[r2SCAN+rVV10] individual Cl2 molecule on an unsupported graphene monolayer containing a single-ring six-vacancy cluster with 6 O_C substitutions on its rim, saddle-point configuration for penetration (remark: within the noise): harmonic wavenumber of the guest with the sheet held still (4th highest mode) = 49 cm-1, harmonic wavenumber of the guest with the sheet held still (5th highest mode, negative if imaginary) = -28 cm-1, imaginary wavenumber along the path with the sheet held still = 70 cm-1
[r2SCAN+rVV10] one Ne atom on free-standing monolayer h-BN with a single B vacancy, at the transition state for passing through: harmonic wavenumber of the guest with the sheet held still (highest mode) = 418 cm-1, harmonic wavenumber of the guest with the sheet held still (2nd highest mode) = 383 cm-1, imaginary wavenumber along the path with the sheet held still = 165 cm-1
[r2SCAN+rVV10] one NH3 molecule on free-standing monolayer h-BN with a triangular nine-atom hole (six B and three N) whose 9 rim atoms each carry one H, saddle-point configuration for penetration (remark: within the noise): harmonic wavenumber of the guest with the sheet held still (11th highest mode) = 95 cm-1
[r2SCAN+rVV10] one Cl atom on free-standing monolayer h-BN with a divacancy, saddle-point configuration for penetration (remark: bonds of the sheet break open; within the noise): harmonic wavenumber of the guest with the sheet held still (3rd highest mode, negative if imaginary) = -92 cm-1
[r2SCAN+rVV10] atomic fluorine (one atom) on free-standing single-layer graphene with one V_C defect, saddle-point configuration for penetration: harmonic wavenumber of the guest with the sheet held still (highest mode) = 540 cm-1, harmonic wavenumber of the guest with the sheet held still (2nd highest mode) = 453 cm-1, harmonic wavenumber of the guest with the sheet held still (3rd highest mode, negative if imaginary) = -139 cm-1
[r2SCAN+rVV10] atomic fluorine (one atom) on free-standing pristine ML 1H-WS2, in its as-landed position (remark: within the noise): harmonic wavenumber of the guest with the sheet held still (2nd highest mode) = 82 cm-1, harmonic wavenumber of the guest with the sheet held still (3rd highest mode) = 62 cm-1
[r2SCAN+rVV10] one Ar atom on free-standing monolayer h-BN with a triangular nine-atom hole (six B and three N) whose 9 rim atoms each carry one H, saddle-point configuration for penetration: harmonic wavenumber of the guest with the sheet held still (highest mode) = 129 cm-1
[r2SCAN+rVV10] one P atom on free-standing pristine monolayer h-BN, at the transition state for passing through (remark: bonds of the sheet break open; the guest pulls one of the sheet's atoms from its place): harmonic wavenumber of the guest with the sheet held still (highest mode) = 666 cm-1, harmonic wavenumber of the guest with the sheet held still (2nd highest mode) = 646 cm-1, harmonic wavenumber of the guest with the sheet held still (3rd highest mode) = 305 cm-1